Simulation summary

Formula, Space group, Case, Functional, Result
CaMg6VO8, "P4/mmm, #123", temperature: 600 K, r²SCAN+U, size of cubic forces relative to harmonic forces in per cent for classical thermal motion 19; four-phonon percentage of the total scattering rate of heat-carrying phonons 14
Hf5ZnSb3, P63/mcm, -, r²SCAN, critical temperature Tc (Coulomb pseudopotential μ* = 0.10) 0.11 K; critical temperature Tc (Coulomb pseudopotential μ* = 0.16) 0.00 K
half-Heusler YAuSn, -, -, r²SCAN, "maximum thickness-shear-mode (TSM) coupling coefficient k² 1.7 %; maximum clamped-film piezoelectric constant e31,f 0.42 C/m²; energy harvesting figure of merit in the optimum orientation 0.96 GPa"
Y3ScO6, Ia-3, at 300 K, r²SCAN, upper cut-off frequency enclosing 50% of the integrated spectral thermal conductivity κ(ω) 64 1/cm; upper cut-off frequency enclosing 90% of the integrated spectral thermal conductivity κ(ω) 145 1/cm